Calculated properties

[DFT-HSE06] monoclinic Ga3AlN2PAs (Cm): energy of mixing ΔE_mix (reference states: Ga4N2PAs and Al4N2PAs, both in space group I-42m) = -3.947 meV/atom